DFT results

Task: estimate the r2SCAN+rVV10 result for the etch step (*Ge)(*GeF)2GeF + HCl(g) → (*Ge)(*GeF)GeClF + *GeHF (HCl breaking the Ge-Ge chain bond) on fluorine-terminated germanium (110) with one Ge-F bond per top-layer atom (cell area 1.36 nm²).
Answer: change in the cell's outward dipole (at the transition state, from the surface before the step) 0.30 e Å, Hirshfeld charge of the reacting Cl atom (at the transition state) 0.10 e, Hirshfeld charge of the reacting H atom (at the transition state) 0.04 e and change in the cell's outward dipole (with the products adsorbed, from the surface before the step) 0.11 e Å

Q: What does r2SCAN+rVV10 give for the etch step (*Si)3Si(OH) + H2O(g) + H2O(g) → (*Si)2Si(OH)2 + *SiH + H2O(g) (H2O breaking the Si-Si back bond, with a second H2O as the proton's relay) on Si(111), with one OH on each top Si atom (1.15 nm² cell) (remark: the saddle covers only a later part of the step)?
A: The change in the cell's outward dipole (at the transition state, from the surface before the step) is 0.00 e Å.

Task: estimate the r2SCAN+rVV10 result for the etch step (*As)2(*AsCl)GaCl → the surface without it + GaCl(g) (GaCl leaving; once the site has reacted with 1 Cl2) on (110) face of GaAs with no preadsorbed species (cell area 1.35 nm²) (remark: a structure isn't fully relaxed; it's only for a move to another site; the saddle may be that of another motion).
Answer: change in the cell's outward dipole (at the transition state, from the surface before the step) 0.08 e Å

Task: estimate the r2SCAN+rVV10 result for the etch step (*Ge)(*GeH)(*Si)SiH + F2(g) → (*Ge)(*GeH)SiHF + *SiF (F2 breaking the Si-Si back bond) on hydrogen-passivated Si₀.₅Ge₀.₅(100)-2×1 surface with a single H bonded to every dimer atom (Si site, nearest neighbors before the step: H 1.49 Å, Si 2.36 Å, Ge 2.40 Å, Ge 2.45 Å, bond broken: 2.36 Å, cell area: 1.22 nm²) (remark: one random arrangement of the alloy).
Answer: change in the cell's outward dipole (after the step, with any gaseous product gone, from the surface before the step) -0.17 e Å

Q: What does r2SCAN+rVV10 give for the etch step *Ta + *OH + HCl(g) + H2O(g) → *Ta-Cl + H2O(g) + H2O(g) (HCl turning OH into H2O, with H2O as the proton's relay) on amorphous Ta2O5 with 4.7 OH per nm² (at a site with one Ta that starts bonded to O at 1.90, O at 1.90, O at 1.90, O at 2.04, O at 2.09 and O at 2.10 Å, 1.27 nm² cell) (remark: one patch of a glass that a learned potential made; the saddle covers only a later part of the step; the surface is metastable, as it has a lower form)?
A: The change in the cell's outward dipole (at the transition state, from the surface before the step) is -0.49 e Å.

Q: What does r2SCAN+rVV10 give for the etch step *Zr + *OH + HF(g) + HF(g) → *Zr-F + HF(g) + H2O(g) (HF turning OH into H2O, with a second HF as the proton's relay) on hydroxylated monoclinic ZrO₂(-111) with 2.3 terminal OH, 2.3 bridging OH and 2.3 H₂O per nm² (cell area 1.33 nm²) (remark: the saddle covers only a later part of the step)?
A: The change in the cell's outward dipole (at the transition state, from the surface before the step) is 0.06 e Å.

Task: estimate the r2SCAN+rVV10 result for the etch step (*O)SiF3 + CHF3(g) → *OCHF2 + SiF4(g) (CHF3 breaking the last Si-O back bond; once the site has reacted with 1 HF) on α-quartz SiO₂(0001) with a surface F density of 9.7 nm⁻² (cell area 1.44 nm²).
Answer: change in the cell's outward dipole (after the step, with any gaseous product gone, from the surface before the step) -0.02 e Å

Q: What does r2SCAN+rVV10 give for the reaction O-H* + HfCp(NMe2)3 → O-Hf(C5H5)(NMe2)2* + HNMe2 (first ligand exchange) on amorphous HfO₂ with a surface OH density of 6.7 nm⁻² (cell area 1.19 nm²) (remark: one patch of a glass that a learned potential made)?
A: The change in the cell's outward dipole (after the step, with any gaseous product gone, from the surface before the step) is -0.25 e Å.

Task: estimate the r2SCAN+rVV10 result for the reaction Cl* + H* → HCl(g) (recombinative desorption) at two bonded surface atoms (Ga-Cl and P-H) on otherwise clean GaP(110) (1.25 nm² cell).
Answer: change in the cell's outward dipole (at the transition state, from the surface before the step) 0.10 e Å and change in the cell's outward dipole (after the step, with any gaseous product gone, from the surface before the step) 0.17 e Å